DFT results

With HSE06 on r2SCAN geometries, we obtain for a Ga atom (bonded to 5 O; 3.50 Å from the defect) at an O vacancy (charge 0; the missing O was bonded to 2 Ga and 1 Zn; nearest metals Ga at 1.4 Å, Zn at 1.7 Å, Ga at 1.8 Å, Zn at 3.3 Å and Ga at 3.5 Å) in a-GaZnO (Ga:Zn = 2:1) (remark: such values missed their lab check; a learned potential made the glass) a quadrupole coupling C_Q of ⁷¹Ga of 17.3 MHz.
Calculations on a Ga atom (bonded to 4 O; 3.81 Å from the defect) at interstitial H (charge -1; as H on metal; nearest metals Zn at 1.7 Å, Ga at 1.7 Å, Zn at 2.8 Å, Ga at 3.1 Å and Ga at 3.1 Å) in amorphous Ga-Zn oxide (Ga:Zn = 5:1) with HSE06 on r2SCAN geometries (remark: such values missed their lab check; a learned potential made the glass; usually not the lowest form at this charge) yield a quadrupole coupling C_Q of ⁷¹Ga of -18.2 MHz.
With HSE06 on r2SCAN geometries, we obtain for a Ga atom (bonded to 5 O; to 4 O without the defect; 2.84 Å from the defect) at an O vacancy (charge 0; the missing O was bonded to 3 Ga; nearest metals Ga at 1.4 Å, Ga at 1.5 Å, Ga at 2.8 Å, Ga at 3.2 Å and Ga at 3.3 Å) in Ga2O3 (amorphous) (remark: such values missed their lab check; a learned potential made the glass) a quadrupole coupling C_Q of ⁷¹Ga of 19.8 MHz.
With HSE06 on r2SCAN geometries, we obtain for a Ga atom (bonded to 5 O; to 4 O without the defect; 2.39 Å from the defect) at an O vacancy (charge +2; the missing O was bonded to 1 Ga and 2 Zn; nearest metals Zn at 1.9 Å, Ga at 2.4 Å, Zn at 2.4 Å, Ga at 2.7 Å and Zn at 2.8 Å) in a-GaZnO (Ga:Zn = 1:1) (remark: such values missed their lab check; a learned potential made the glass) a quadrupole coupling C_Q of ⁷¹Ga of -25.2 MHz.
With r2SCAN meta-GGA, we obtain for a Ga atom (bonded to 4 O at 1.81 to 1.88 Å) (the lower in coupling of 2 such) in amorphous In-Ga oxide (In:Ga = 1:5) (defect-free, quenched sample 6) (remark: such values missed their lab check; a learned potential made the glass; the sign means little, as η is near 1) a quadrupole coupling C_Q of ⁷¹Ga of -12.0 MHz and a field-gradient asymmetry η of 0.96.
Calculations on a Ga atom (bonded to 5 O; 3.48 Å from the defect) at interstitial H (charge +1; as a hydroxyl; nearest metals Ga at 2.3 Å, Ga at 2.4 Å, Ga at 2.7 Å, Ga at 3.0 Å and Ga at 3.0 Å) in a-In–Ga–Zn–O with cation ratio In:Ga:Zn = 1:4:1 with HSE06 on r2SCAN geometries (remark: such values missed their lab check; a learned potential made the glass) yield a quadrupole coupling C_Q of ⁷¹Ga of -11.1 MHz.
With LAK on r2SCAN geometries, we obtain for a Ga atom (bonded to 4 O; 3.70 Å from the defect) at interstitial H (charge -1; as a hydroxyl; nearest metals Ga at 2.5 Å, In at 2.7 Å, Ga at 2.8 Å, Ga at 3.0 Å and In at 3.1 Å) in amorphous In-Ga oxide (In:Ga = 1:2) (remark: such values missed their lab check; a learned potential made the glass; metals trap two of the electrons, and in HSE06 such forms are almost never as stable as charge +1; the sign means little, as η is near 1) a quadrupole coupling C_Q of ⁷¹Ga of -24.0 MHz.